First-principles data

1. CrFe$_2$Rh [No. 139]: TASK D(E) averaged from about 0.2 eV below to about 0.2 eV above E$_F$ 1.338 states/eV per atom, average v$_F$ 2.803 10⁵ m/s, spin polarisation near the Fermi level 17.60 %, maximum local spin moment 3.008 μ_B
2. WInOI$_4$ [No. 12]: r2SCAN+rVV10 V/N 30 Å3/atom